Simulation summary

1. free-standing (011) slab of monoclinic (P21/c) ZrO₂ with 8 cation layers, with 2 adsorbed H₂O per face in a 38 Å² surface unit cell: LDA on r2SCAN+rVV10 geometries (remark: not checked against measurements; sensitive to the arrangement of H) absolute difference in E_vac between the top and bottom surfaces 0.01 eV
2. free-standing (001) slab of monoclinic (P21/c) Hf₀.₅Zr₀.₅O₂ with 6 cation layers, alternating Hf and Zr planes, 2 HCl adsorbed per 27 Å² cell on each surface: r2SCAN on r2SCAN+rVV10 geometries (remark: not checked against measurements; sensitive to the arrangement of H) absolute difference in E_vac between the top and bottom surfaces 0.16 eV
3. vacuum-separated HfO₂ (100) slab containing 6 cation planes and constructed from the antipolar orthorhombic structure (space group Pbca), orientation given for a 10.0 × 5.2 × 5.0 Å bulk cell, each surface carrying 2 adsorbed HCl per 26 Å²: PBEsol on r2SCAN+rVV10 geometries (remark: not checked against measurements; sensitive to the arrangement of H) absolute difference in E_vac between the top and bottom surfaces 0.00 eV
4. unsupported 4-cation-layer slab model of the rutile (P42/mnm) TiO₂ (110) surface, (2×1) cell, 4 H₂O(ads)/38 Å² on each side: PBEsol on r2SCAN+rVV10 geometries (remark: not checked against measurements; some molecules are loosely bound and turn easily; sensitive to the arrangement of H) absolute difference in E_vac between the top and bottom surfaces 0.01 eV